Calculated properties

compound  symmetry  system  method  remark  calculated energy band gap [eV]
(110) cubic CaYPt₂ surface  Fm3̄m  12.1 Å film  DFT (PBEsol)  -  0.00
(010) monoclinic Y₂Hf₂N₃ surface  C2/m  8.4 Å film  HISS  -  0.00
monoclinic Ti₂NbC  C2/m  -  rev-vdW-DF2  -  0.00
(101̄1) trigonal Fe₄Co surface  P3̄m1  8.4 Å film  DFT (PBEsol)  doubtful  0.00
tetragonal Ir₂CuO₆  P4₂/mnm  -  HISS  -  0.00
BaPdS₂  -  (110) surface slab, about 11 Å thick, with Pb for the outermost Ba  HSEsol  -  1.54
SrCuBi  Cmcm  -  DFT (PBEsol)  -  0.00
(101) tetragonal HfVAu₄ surface  P4/mmm  9.6 Å film  HSE06 hybrid DFT  -  0.00
InGa3P3Sb  P3m1  -  HSE06 hybrid DFT  -  0.28
(110) cubic ordered Ta₀.₅Nb₀.₅W surface  Fm3̄m  6.8 Å film  HSE06 hybrid DFT  -  0.00
(112̄0) hexagonal TaCu₂ surface  P6/mmm  10.5 Å film  r2SCAN+SOC  -  0.00
(101) tetragonal RuNi₂Al₃ surface  P4/mmm  8.4 Å film  r2SCAN meta-GGA  -  0.00
(100) orthorhombic TiBi₂ surface  Fddd  7.2 Å film  HSE06 hybrid DFT  -  0.00
(101) tetragonal Nb₄WSi₃ surface  I4/mcm  9.0 Å film  HSE06 hybrid DFT  -  0.00
TiTaWAl  P4mm  (110) surface, 11.5 Å film  optB88-vdW  -  0.00
rhombohedral TaNb₂Co₉  R3̄m  -  HSE06 hybrid DFT  -  0.00